Simulation summary

Q: What does r²SCAN give for a Ga atom (bonded to 6 O; 3.90 Å from the defect) at an O vacancy holding one H (charge -1; as H on metal; the missing O was bonded to 1 In, 1 Ga and 1 Zn; nearest metals In at 1.5 Å, Ga at 1.6 Å, Ga at 2.6 Å, Ga at 3.5 Å and Ga at 3.6 Å) in a-InGaZnO4 (remark: not checked against measurements; a learned potential made the glass; the structure isn't a minimum in HSE06; metals trap two of the electrons, and in HSE06 such forms are almost never as stable as charge +1; without the cell's charged background, about 0.2 eV higher per unit of positive charge; with the core hole its sign may differ)?
A: The initial-state chemical shift of the Ga 1s binding energy from its mean in the defect-free film is -0.28 eV and the Ga 1s BE shift (initial state only, same atom, defective minus pristine) is -0.01 eV.

Q: What does ωB97X-D3(BJ) give for gaseous ZrHF⁻ (doublet, anion of: fluorohydridozirconium)?
A: The Zr Hirshfeld charge is -0.38 e, the H Hirshfeld charge is -0.27 e, the F Hirshfeld charge is -0.35 e, the spin population (Hirshfeld) of the zirconium atom is 0.99, the spin population (Hirshfeld) of the hydrogen atom is 0.01 and the spin population (Hirshfeld) of the fluorine atom is 0.01.

Task: estimate the PBE0-D3(BJ)//ωB97X-D3(BJ) result for the B(AsH3) + Cl channel of gas-phase BCl(AsH3) dissociation (remark: not checked against measurements; the neutral has a lower form).
Answer: D_0 4.87 eV

Q: What does binary-encounter-Bethe (BEB) theory on Hartree-Fock orbitals with an ωB97M-V threshold give for gaseous Hf(OEt) (name: ethoxohafnium) (remark: not checked against measurements; its ionization threshold is unsure; Hartree-Fock's electronic state may differ from DFT's)?
A: The kiz (Maxwellian, Te = 2 eV) is 2.6e-15 m³/s, the kiz (Maxwellian, Te = 3 eV) is 1e-14 m³/s, the kiz (Maxwellian, Te = 5 eV) is 3.8e-14 m³/s and the kiz (Maxwellian, Te = 10 eV) is 1.3e-13 m³/s.

Q: What does optB86b-vdW give for a 5-layer-thick WS2 film stacked AbA-BcB-AbA-BaB-AbA (sites labeled bottom to top, uppercase for anions and lowercase for cations) (remark: not checked against measurements)?
A: The valence band edge Ev relative to the vacuum above the top surface is -5.314 eV and the conduction-band minimum (CBM) measured from the upper-surface vacuum level is -4.225 eV.

Task: estimate the ωB97M-V/SMD//B3LYP-D4 with no outer waters result for MoF6(OH)⁻ (aq) (capped octahedral, singlet).
Answer: WBI_min(Mo–F) 0.61, Mo–F Wiberg bond index (highest value) 0.69 and Mo–OH Wiberg bond index 1.04

Q: What does B2GP-PLYP-D3(BJ)//ωB97X-D3(BJ) give for bond scission in a free W(OH)4 molecule to form W(OH)3 and OH (remark: not checked against measurements; a ground state's spin is unsure)?
A: The D_0 is 4.50 eV.

Q: What does transition-state theory on r²SCAN+rVV10 give for the reaction MoCl5 → MoCl4* + Cl* at a full inhibitor layer of acetic acid (bound by AcOH → C2H3O2* + ½ H2; 7.6 per nm²) on bare (0001) face of ruthenium (lateral cell area 1.57 nm², under 10 Pa of gas) (remark: not checked against measurements; a product has no bond to the surface, and might desorb; each molecule is taken to wait as the bound ion; the inhibitors move aside, over an unknown barrier; with estimated vibrations)?
A: The log10 of the backward rate constant (s⁻¹) at 400 °C is 5.1.

Q: What does r²SCAN+rVV10 give for a single W adatom on the Ta(110) surface (adsorbed without reacting with the surface) (remark: this method missed its lab check)?
A: The energy gain on adsorption of an isolated atom, E(slab) + E(free atom) − E(adatom/slab) is 6.49 eV.

Q: What does PBEsol on HSE06 geometries give for the point defect C_i in beta-Si3N4 (charge +3, spin 1/2, about Cs symmetry, nucleus: C with 3 N at 1.41 to 1.43 Å and 2 Si at 2.18 Å, part of the defect and with the most spin)?
A: The ¹³C Fermi contact term a is 193 MHz, the ¹³C anisotropic hyperfine parameter b (A∥ = a + 2b) is 54.8 MHz and the N↑ − N↓ in the atom's Voronoi cell is 0.487 electrons.

Task: estimate the r²SCAN+rVV10 result for α-PbO2-type TiO2 with 4 Ga for Ti and 4 Sb for Ti in 8 formula units (lowest arrangement found, stress-free, space group P2/c) (remark: not checked against measurements; the α-PbO2-type cell's phonons weren't tested).
Answer: smallest unit cell dimension 4.537 Å, intermediate lattice parameter 5.021 Å, longest lattice parameter 5.551 Å, volume per formula unit 31.61 Å³ and Δr_max from ideal atomic positions 0.09 Å

Task: estimate the PBEsol result for the band of the rock of GeH3 bonded to Si (2 modes per cell) at the reacting site after the step GeH4(g) → GeH3* + H* (at an adatom and the nearest rest atom (bare Si and bare Si)) on clean Si(111)-2×2 with adatoms (1.5 nm² supercell) (remark: not checked against measurements; the product may have lower forms; rough, from few k-points).
Answer: IR intensity per cell summed over both in-plane directions 3.0 km/mol

Task: estimate the B2GP-PLYP-D3(BJ)//ωB97X-D3(BJ) result for the gas-phase ion-pair formation e⁻ + ZrO(OH)2 → Zr(OH)2⁺ + O⁻ + e⁻ (remark: not checked against measurements).
Answer: thermochemical threshold at 0 K 12.33 eV

Q: What does r²SCAN+rVV10 give for MoCl5 adsorbed on Mo(110)-(2×1)-O with 0.5 ML O in threefold hollows (molecular adsorbate, areal density 0.89 nm⁻²) (remark: not checked against measurements; partly dissociated, with a bond stretched by over 18%; at best metastable, as a reacted form is lower in r2SCAN+rVV10)?
A: The Ead (negative values indicate attraction to the surface) is -2.51 eV.

Q: What does r²SCAN give for Si at the coincidence interface of Mo(110) with Ru(0001) (substituting for Mo 1.2 Å from the interface plane, one solute atom per 1.05 nm², matched at 15:16 surface cells, rotated by 24.7°, Ru strained by 3% and 0.9%) (remark: not checked against measurements; an idealized interface, with no sites tried inside the Ru)?
A: The segregation energy ΔE_seg from a bulk Mo substitutional site (negative if bound) is -0.33 eV.

Task: estimate the PBEsol result for As on N's site in wurtzite GaN (P63mc) (neutral).
Answer: on-site IFC of As (softest axis) 20.6 eV/Å², As self-force constant in the principal direction of intermediate stiffness 20.6 eV/Å² and As self-force constant along the stiffest principal axis 21.3 eV/Å²